Simulation summary

Within r2SCAN+rVV10, the reaction Si-O + H2S → Si-SH + H-O of one molecule with one Si-O bond in Si₃₆O₇₅H₆ model of amorphous SiO₂ with a 1:6 OH-to-Si ratio (in the transition-state structure for one 1.63 Å bond of the attacked SiO4 unit, selected for a low-energy TS, the leaving O bridging 2 Si at an angle of 136°) (remark: the glass is a bond-switching model) is found to have a Bader charge of the attacked Si of 3.17 e, a Bader charge of the leaving O of -1.53 e, a Bader charge of the molecule's S of -0.42 e and a Bader charge of the transferred H of 0.42 e.
Within r2SCAN+rVV10, the band of the bend of NH bonded to two Si (the lower in wavenumber of 2 such; 3 modes per cell) at the reacting site before the step N-H* + HfBr4 → N-HfBr3* + HBr on β-Si₃N₄(0001) with surface densities of 6.0 nm⁻² for NH₂ and 6.0 nm⁻² for NH (cell area 1.5 nm²) is found to have a share of the named motion in the band of 71 %.
Au on C's site in 3C-SiC [F-43m] (charge +1) was studied in hybrid DFT (HSE06) (remark: rough, as its electronic state depends on the k-points), where its distance from Au to Si (the 3 nearest Si) equals 2.31 Å and its distance from Au to Si (the 4th nearest Si) equals 2.32 Å.
Within DFT (r2SCAN), a free-standing 0.2 nm thick (010) film of orthorhombic Ru₂Si [Pnma] (1 monolayer, 300 K, transport along [100]) (remark: not checked against measurements; magnetic here, unlike the bulk, perhaps spuriously) is found to have a ballistic conductance per width (Fermi level shifted by -0.2 eV) of 3.07 G₀/nm, a ballistic conductance per width (Fermi level shifted by -0.1 eV) of 2.52 G₀/nm, a ballistic conductance per width (Fermi level shifted by +0.1 eV) of 3.24 G₀/nm and a ballistic conductance per width (Fermi level shifted by +0.2 eV) of 3.34 G₀/nm.